DFT results

formula, symmetry, system, theory, remark, result, experimental value
trigonal KAg3CdC6N6, P312, (0001) in-plane biaxial strain of +1.5%, DFT-HSE06, -, theoretical direct band gap 3.575 eV, -
B1 cadmium oxide, -, (001) in-plane biaxial strain of +1%, vdW-DF3-opt1, -, average DOS within approximately ±0.2 eV of the Fermi level 0.216 states/eV per atom; average Fermi velocity 2.279 10⁵ m/s, -
tetragonal Ca2Ir4ZnSi3, P-4m2, using the Ca2Ir4ZnGe3 cell parameters, DFT-PBEsol, -, bulk elastic modulus 124 GPa, -
tetragonal Pt5Al, P4/mmm, -, DFT-r2SCAN, -, theoretical band gap 0.0 eV, -
cubic SrZrIrAl, F-43m, -, DFT-r2SCAN, -, heat of formation -0.3 eV/atom, -
monoclinic Cs2CdSbH, P2_1/m, -, PET-OMat-S (machine-learned potential), -, heat of formation -0.3 eV/atom, -
monoclinic TiVB6, Cm, -, DFT-r2SCAN, -, average DOS within approximately ±0.2 eV of the Fermi level 0.214 states/eV per atom, -
orthorhombic Sn4Zn4Te3Se5, Cmm2, "Cmm2-type order, 58% pairs of dissimilar atoms", MACE-MPA-0 (machine-learned potential), doubtful: it includes the strain energy of another functional's geometry, heat of formation -0.4 eV/atom, -
orthorhombic YSeCl, Pmmn, -, RPA@r²SCAN, -, heat of formation -2.3 eV/atom, -
Nb5CrMn4, P4/mmm, -, DFT-PBEsol, -, net magnetic moment μ 0.0 μB per atom, -
cubic Rb3TaTe4, I-43m, -, DFT-HSE06, -, volume per atom 44 Å3/atom, -
tetragonal Ba4In, I4/m, -, PET-OMAD-S (machine-learned potential), -, heat of formation -0.2 eV/atom, -
orthorhombic Hg2PbTe3, Cmc2_1, -, DFT-HSE06, -, theoretical direct band gap 1.717 eV, -
tetragonal potassium hexabromotitanate, I4/m, -, PET-OMat-S+D3(BJ) (machine-learned potential), -, heat of formation -1.7 eV/atom, K2TiBr6 (phase not stated): formation enthalpy -1493 kJ/mol
orthorhombic cesium lead bromide, -, -, DFT-HSE06, -, theoretical direct band gap 3.868 eV, -
cubic Pd3Sn7, Im-3m, -, DFT-r2SCAN, -, D_calc 8.415 g/cm3; average nearest-neighbor distance 2.828 Å; cell length a 9.683 Å; mean first-shell distance at the Sn site 2.949 Å, -
tetragonal La2Ni4InSi3, P-4m2, -, BEEF-vdW, -, average DOS within approximately ±0.2 eV of the Fermi level 0.709 states/eV per atom, -
triclinic BeZnSi2As4, P1, -, DFT-r2SCAN, -, volume per atom 20 Å3/atom, -
Zn2SnTe3, P-3m1, -, DFT-HSE06, -, heat of formation -0.3 eV/atom, -
orthorhombic Ta2Pt3, Immm, -, DFT-r2SCAN, -, volume per atom 16 Å3/atom, -
tetragonal Hf3ScAs2, P-4m2, -, GAM, -, average DOS within approximately ±0.2 eV of the Fermi level 0.638 states/eV per atom, -
tetragonal Pb2Mg2SSe3, P4mm, pressurized to 1.5 GPa, DFT-r2SCAN, -, volume per atom 24 Å3/atom, -
MgHgTe2, Pmn21, "+1.5% uniaxial strain along [010], other dimensions held", rSCAN, -, CBM effective mass 0.10 m0, -
In3GaS4, Cm, +2% biaxial strain in the (100) plane, PET-OMat-S+D3(BJ) (machine-learned potential), -, E_strain 5.938 meV per atom; average in-plane stress (tensile positive) 1.835 GPa, -